At the r²SCAN level, the Ni_Cr defect in CrRb₂H₅ in No. 123 (site fraction 1/4) (remark: not the ground state) shows a calculated largest energy gap near the Fermi level of 1.194 eV and a calculated energy gap between occupied and unoccupied states of 1.194 eV. At the HSE level, the Se_S⁰ defect (site 2 of 3) in Zn₇S₆Se in No. 44 (28 atoms per supercell) shows a calculated largest energy gap near the Fermi level of 3.058 eV and a calculated energy gap between occupied and unoccupied states of 3.058 eV.